Computed values

| formula | theory | remark | result |
|---|---|---|---|
| adsorbed Ir monomer at a type-B step (triangular microfacet) on Pt(111) | RPBE | the same calculation in r2SCAN+rVV10 missed its lab check on barriers; functionals disagree on its spin | hopping barrier on the upper terrace 0.291 eV; hopping barrier along the step's foot 0.675 eV; barrier for descending the step by a hop, from its upper edge 0.721 eV; Ehrlich-Schwoebel barrier by a hop (descent saddle less terrace saddle) 0.130 eV; barrier for descending the step by exchange, from its upper edge 0.454 eV; Ehrlich-Schwoebel barrier by exchange (descent saddle less terrace saddle) -0.137 eV |
| single In atom adsorbed at a close-packed step of Nb(110) | r2SCAN+rVV10 | this method missed its lab check on barriers; the program warned about an electronic state; the slab's magnetism may be an artefact | hopping barrier on the upper terrace 0.123 eV; barrier for descending the step by a hop, from its upper edge 0.633 eV; Ehrlich-Schwoebel barrier by a hop (descent saddle less terrace saddle) 0.508 eV; barrier for descending the step by exchange, from its upper edge 0.508 eV; Ehrlich-Schwoebel barrier by exchange (descent saddle less terrace saddle) 0.383 eV |
| lone In adatom at a square-microfaceted A step on Ru(0001) | r2SCAN+rVV10 | this method missed its lab check on barriers; the slab's magnetism may be an artefact | hopping barrier on the upper terrace 0.092 eV; hopping barrier along the step's foot 0.406 eV; barrier for descending the step by a hop, from its upper edge 0.161 eV; Ehrlich-Schwoebel barrier by a hop (descent saddle less terrace saddle) 0.309 eV |
| lone Cu adatom at a square-microfaceted A step on Au(111) | PBEsol | the same calculation in r2SCAN+rVV10 missed its lab check on barriers | hopping barrier on the upper terrace 0.125 eV; hopping barrier along the step's foot 0.622 eV; barrier for descending the step by a hop, from its upper edge 0.421 eV; Ehrlich-Schwoebel barrier by a hop (descent saddle less terrace saddle) 0.227 eV; barrier for descending the step by exchange, from its upper edge 0.213 eV; Ehrlich-Schwoebel barrier by exchange (descent saddle less terrace saddle) 0.019 eV |
| single Sb atom adsorbed at a close-packed step of Cu(100) | r2SCAN+rVV10 | this method missed its lab check on barriers | hopping barrier on the upper terrace 0.690 eV; hopping barrier along the step's foot 0.305 eV; barrier for descending the step by a hop, from its upper edge 1.207 eV; Ehrlich-Schwoebel barrier by a hop (descent saddle less terrace saddle) 0.474 eV; barrier for descending the step by exchange, from its upper edge 0.602 eV; Ehrlich-Schwoebel barrier by exchange (descent saddle less terrace saddle) -0.130 eV |
| a single Zn adatom at a B step (with a triangular microfacet) of Rh(111) | r2SCAN+rVV10 | this method missed its lab check on barriers; the slab's magnetism may be an artefact | hopping barrier on the upper terrace 0.120 eV; hopping barrier along the step's foot 0.337 eV; barrier for descending the step by a hop, from its upper edge 0.435 eV; Ehrlich-Schwoebel barrier by a hop (descent saddle less terrace saddle) 0.352 eV; barrier for descending the step by exchange, from its upper edge 0.554 eV; Ehrlich-Schwoebel barrier by exchange (descent saddle less terrace saddle) 0.472 eV |
| adsorbed Cu monomer at a type-B step (triangular microfacet) on Os(0001) | RPBE | the same calculation in r2SCAN+rVV10 missed its lab check on barriers | hopping barrier on the upper terrace 0.136 eV; hopping barrier along the step's foot 0.439 eV; barrier for descending the step by a hop, from its upper edge 0.381 eV; Ehrlich-Schwoebel barrier by a hop (descent saddle less terrace saddle) 0.245 eV |
| single Co atom adsorbed at a close-packed step of V(110) | r2SCAN+rVV10 | this method missed its lab check on barriers; the adatom is metastable, as it's lower once it enters or rearranges the surface; the program warned about an electronic state; functionals disagree on its spin | hopping barrier on the upper terrace 0.236 eV; barrier for descending the step by a hop, from its upper edge 1.299 eV; barrier for descending the step by exchange, from its upper edge 0.347 eV |
| a single Zr adatom at a B step (with a triangular microfacet) of Hf(0001) | r2SCAN+rVV10 | this method missed its lab check on barriers; the slab's magnetism may be an artefact | hopping barrier on the upper terrace 0.057 eV; hopping barrier along the step's foot 0.096 eV; barrier for descending the step by a hop, from its upper edge 1.416 eV; Ehrlich-Schwoebel barrier by a hop (descent saddle less terrace saddle) 1.366 eV; barrier for descending the step by exchange, from its upper edge 0.401 eV; Ehrlich-Schwoebel barrier by exchange (descent saddle less terrace saddle) 0.351 eV |
| adsorbed Mg monomer at a type-B step (triangular microfacet) on Pd(111) | PBEsol | the same calculation in r2SCAN+rVV10 missed its lab check on barriers; the program warned about an electronic state | hopping barrier on the upper terrace 0.087 eV; hopping barrier along the step's foot 0.248 eV; barrier for descending the step by a hop, from its upper edge 0.648 eV; Ehrlich-Schwoebel barrier by a hop (descent saddle less terrace saddle) 0.639 eV; barrier for descending the step by exchange, from its upper edge 0.381 eV; Ehrlich-Schwoebel barrier by exchange (descent saddle less terrace saddle) 0.373 eV |
| a single Ni adatom at an A step (with a square microfacet) of Re(0001) | RPBE | the same calculation in r2SCAN+rVV10 missed its lab check on barriers | hopping barrier on the upper terrace 0.358 eV; hopping barrier along the step's foot 0.871 eV; barrier for descending the step by a hop, from its upper edge 0.543 eV; Ehrlich-Schwoebel barrier by a hop (descent saddle less terrace saddle) 0.196 eV; barrier for descending the step by exchange, from its upper edge 0.778 eV; Ehrlich-Schwoebel barrier by exchange (descent saddle less terrace saddle) 0.431 eV |
| lone Ta adatom at a square-microfaceted A step on Ti(0001) | RPBE | the same calculation in r2SCAN+rVV10 missed its lab check on barriers; the adatom is metastable, as it's lower once it enters or rearranges the surface; it may sink or react before it hops | hopping barrier on the upper terrace 0.028 eV; hopping barrier along the step's foot 0.516 eV |